Computed values

KNaPdH4 (space group I-4m2) | r2SCAN meta-GGA | hole effective mass in the ab plane 15 m0 | hole mass parallel to the c-axis 1.8 m0
Cs2Mn(SeO4)2·6H2O (space group P21/c) | r²SCAN+U | hole effective mass at 10 degrees from the crystallographic a direction 28 m0
B3S3Br3 (space group P21/c) | r²SCAN+rVV10 | hole effective mass at 8 degrees from the crystallographic a direction 1.4 m0 | hole mass 8° off the ab-plane normal 3.8 m0 | m*h,b 6.4 m0
KMgSbTe3 (space group P21/m) | r²SCAN+rVV10 | m*h,b 0.26 m0 | hole effective mass at 7° from the normal to the bc plane 1.5 m0 | effective mass of holes at 7° to the c-axis 7.0 m0
CdHPO3 (space group R-3) | r2SCAN meta-GGA | hole effective mass in the ab plane 3.2 m0 | hole mass parallel to the c-axis 3.5 m0
K4Mg3H10 (space group I4/mmm) | r2SCAN meta-GGA | hole effective mass in the ab plane 0.75 m0 | hole mass parallel to the c-axis 39 m0
BiIn2Se4 (space group P4/nnc) | r²SCAN+rVV10 | hole effective mass in the ab plane 1.2 m0 | hole mass parallel to the c-axis 5.2 m0
Rb2PdBr4 (space group P4/mmm) | r²SCAN+rVV10 | hole effective mass in the ab plane 14 m0 | hole mass parallel to the c-axis 2.5 m0
Au(AsF6)F (space group P21/c) | r²SCAN+rVV10 | hole mass parallel to the c-axis 1.8 m0
MnN2Cl2 (space group C2/m) | r²SCAN+rVV10 | m*h,b 1.3 m0
Rb2Tl2Se2S (space group C2/m) | r²SCAN+rVV10 | hole effective mass at 6° from the normal to the bc plane 0.31 m0 | m*h,b 0.98 m0 | effective mass of holes at 6° to the c-axis 4.6 m0
Ba3Cu2PuO9 (space group C2/m) | r2SCAN meta-GGA | mh* along a 0.80 m0 | m*h,b 3.2 m0 | mh* (⊥ ab plane) 21 m0